DFT-PBEsol gives the CdSnCl6 (10-10) surface (R-3) (9.0-Å-thick slab) an E_surf of 0.15 J m⁻².
DFT-PBEsol predicts that the (110) surface of UNi2Sn (Fm-3m) (6.8 Å film) has an E_surf of 1.58 J m⁻².
DFT-r2SCAN gives the NbRu2RhAl2 (1 1 0) surface (P4mm) (8.6-Å-thick slab) an E_surf of 2.19 J m⁻².
SG4 predicts that the Y2Pd2Cu3 (1 0 0) surface (C2/m) (13.3-Å-thick slab) (remark: doubtful: it includes the strain energy of another functional's geometry) has an E_surf of 1.42 J m⁻².
BEEF-vdW gives the Nb11Mo (0 1 0) surface (Cmmm) (20.8-Å-thick slab) (remark: doubtful: it includes the strain energy of another functional's geometry) an E_surf of 2.25 J m⁻².
DFT-HSE06 predicts that the SrHOCl (11-20) surface (P63mc) (8.2-Å-thick slab) has an E_surf of 0.43 J m⁻².
DFT-PBEsol gives the MgLaPd4In2 (11-20) surface (R-3m) (6.8-Å-thick slab) an E_surf of 1.16 J m⁻².
PET-OMat-S (machine-learned potential) gives the MnFe2Ge (1 1 0) surface (F-43m) (6.0-Å-thick slab) an E_surf of 1.59 J m⁻².
DFT-HSE06 predicts that the Rh2CoAl (1 1 0) surface (Fm-3m) (8.3-Å-thick slab) (remark: doubtful: it includes the strain energy of another functional's geometry) has an E_surf of 2.01 J m⁻².
DFT-r2SCAN gives the (10-10) surface of La2RuIr3 (P63/mmc) (4.7 Å film) an E_surf of 1.57 J m⁻².
HISS gives the gamma-TeO2 (1 0 0) surface (4.3-Å-thick slab) (remark: doubtful: it includes the strain energy of another functional's geometry) an E_surf of 0.14 J m⁻².
WC predicts that the (110) surface of MgRuIrGe (F-43m) (8.5 Å film) (remark: doubtful: it includes the strain energy of another functional's geometry) has an E_surf of 1.81 J m⁻².
DFT-HSE06 predicts that the (11-20) surface of PdNi (P3m1) (6.6 Å film) (remark: doubtful: it includes the strain energy of another functional's geometry) has an E_surf of 1.50 J m⁻².
r2SCAN+rVV10 predicts that the SrTa2O6 (0 1 0) surface (C2/m) (7.7-Å-thick slab) has an E_surf of 1.12 J m⁻².
PET-OMAD-S (machine-learned potential) gives the CaIrSn3 (1 0 0) surface (I4mm) (9.5-Å-thick slab) an E_surf of 0.66 J m⁻².
r2SCAN+SOC gives the Sr3PdSn3Bi2 (10-10) surface (P-62m) (7.1-Å-thick slab) (remark: doubtful: it includes the strain energy of another functional's geometry) an E_surf of 0.37 J m⁻².
DFT-PBEsol predicts that the Fe5Ni7 (1 0 0) surface (C2/m) (15.8-Å-thick slab) has an E_surf of 2.75 J m⁻².
DFT-HSE06 predicts that the fluorite CeO2 (1 1 1) surface (15.6-Å-thick slab) has an E_surf of 0.78 J m⁻². Experiment gives CeO2 (Fm-3m) a mean surface energy of 1.16 J/m² (surface enthalpy, anhydrous surface, averaged over facets, calorimetry on nanoparticles).
DFT-PBEsol predicts that the PdPbF6 (11-20) surface (R-3m) (3.7-Å-thick slab) has an E_surf of 0.16 J m⁻².
PET-MAD-S 1.6 (machine-learned potential) gives the ordered CaSe0.8Te0.2 (0 0 1) surface (I4/m) (11.9-Å-thick slab) an E_surf of 0.39 J m⁻².
DFT-PBEsol gives the ordered In0.4Al0.6P0.6Sb0.4 (11-20) surface (R3m) (6.2-Å-thick slab) an E_surf of 0.61 J m⁻².
DFT (LDA) gives the (010) surface of In2AlF6 (C2/m) (10.8 Å film) (remark: doubtful: it includes the strain energy of another functional's geometry) an E_surf of 0.35 J m⁻².
DFT-HSE06 predicts that the IrPt3 (3 1 1) surface (Pm-3m) (11.7-Å-thick slab) (remark: doubtful: it includes the strain energy of another functional's geometry) has an E_surf of 2.15 J m⁻².
SevenNet-0 (machine-learned potential) predicts that the SrCo2Ga2 (1 0 0) surface (I4/mmm) (8.3-Å-thick slab) has an E_surf of 0.96 J m⁻².
DFT-PBEsol gives the (010) surface of MgCoAs (Pnma) (9.8 Å film) an E_surf of 1.26 J m⁻².
DFT-PBEsol predicts that the Rh5CoAl4 (1 1 0) surface (P4/mmm) (8.3-Å-thick slab) has an E_surf of 2.19 J m⁻².
r2SCAN+SOC predicts that the K2LaReN4 (1 0 0) surface (I-4) (15.2-Å-thick slab) (remark: doubtful: it includes the strain energy of another functional's geometry) has an E_surf of 0.27 J m⁻².
DFT (LDA) predicts that the InSb (1 1 0) surface (P42/mnm) (8.4-Å-thick slab) (remark: doubtful: it includes the strain energy of another functional's geometry) has an E_surf of 0.90 J m⁻².
DFT-PBEsol gives the TaWCN (11-20) surface (P-6m2) (7.3-Å-thick slab) an E_surf of 3.44 J m⁻².
DFT-r2SCAN predicts that the Ti5C4O (0 1 0) surface (Immm) (8.5-Å-thick slab) has an E_surf of 1.61 J m⁻².
DFT-r2SCAN gives the (001) surface of Ca4PdIn (C2/c) (5.6 Å film) an E_surf of 0.60 J m⁻².
DFT-r2SCAN predicts that the Rb3AuSn4 (1 0 0) surface (Pmmn) (7.1-Å-thick slab) has an E_surf of 0.23 J m⁻².